Calculated properties

Y<sub>2</sub>SbTe (110) (P4/mmm, No. 123) (thickness t = 18.3 Å) was studied in DFT-PBEsol (remark: doubtful), where its density of electronic states g(E) within roughly 0.2 eV on either side of the Fermi level equals 0.353 states/eV per atom.
Within DFT-HSE06, a neutral S vacancy in a sheet of AlSCl (36-atom cell, from the pure elements) (remark: doubtful: it includes the strain energy of another functional's geometry) is found to have a defect formation energy of 4.3 eV.